{"formula": "monoclinic ordered Ga0.125Al0.875N", "sg": "Cm, No. 8", "case": "interstitial manganese atom, chemically ordered alloy", "xc": "DFT (r2SCAN)", "remark": "this charge state isn't settled", "Bader charge of the Mn atom in charge state +2 [e]": 0.81, "Bader charge of the Mn atom in charge state -1 [e]": 0.32}
{"formula": "ordered Hf0.5Zr0.5O2", "sg": "Cmmm, No. 65", "case": "interstitial manganese atom", "xc": "DFT (r2SCAN)", "Bader charge of the Mn atom in charge state +4 [e]": 1.94, "Bader charge of the Mn atom in charge state +3 [e]": 1.73, "Bader charge of the Mn atom in charge state +2 [e]": 1.43, "Bader charge of the Mn atom in charge state +1 [e]": 1.13, "Bader charge of the Mn atom in charge state -3 [e]": -0.16}